Simulation summary

OH-terminated amorphous HfO2 (6.7 OH nm⁻²), surface Hf atom (bonded to 7 O, and to Cl of the adsorbate; 3.3 Å below the adsorbate-free surface's top heavy atom) beside intact adsorbed SiMe2Cl2, surface concentration Γ = 0.84 nm⁻²; HSE06 ΔSCF on r2SCAN+rVV10 geometries (remark: its lab check passed, but had no case like this; one small patch, and a learned potential made the glass; at best metastable, as a reacted form is lower; a bond of the surface opens; less sure for a transition metal in a compound); XPS chemical shift of Hf 4f7/2 from the substrate component: 0.45 eV